With r2SCAN+rVV10, we obtain for the etch step *RuF4 + *F → RuF5(g) (the Ru is an adatom, and takes F from the terrace) on RuAl(110) at a terrace F density of 9.0 per nm² (surface unit cell of 1.00 nm²) (remark: other bonds change too; r2SCAN+rVV10's magnetism here may be an artefact) a Ru-F separation at the saddle point (bond formed in the reaction) of 2.40 angstrom, an Al-F separation at the saddle point (bond broken in the reaction) of 1.73 angstrom, a Ru-F separation at the saddle point (bond broken in the reaction) of 3.81 angstrom and a ν$_{imag}$ of the transition state (lower bound) of 91 1/cm.